DFT results

InP in #216, ordered alloy with Be on 1 of 8 In sites, In7BeP8 (F-43m), uncharged cell, stretched in the [111] direction with all other strains free to relax by r²SCAN => d(Be–P) of the most stretched bond at tensile strain ε = 10% 2.884 Å, d(Be–P) of the most stretched bond at tensile strain ε = 12.5% 3.253 Å, d(Be–P) of the most stretched bond at tensile strain ε = 15% 3.482 Å, d(Be–P) of the most stretched bond at tensile strain ε = 17.5% 3.672 Å, d(Be–P) of the most stretched bond at tensile strain ε = 18.9% 3.783 Å, d(Be–P) of the most stretched bond at tensile strain ε = 19.5% 3.838 Å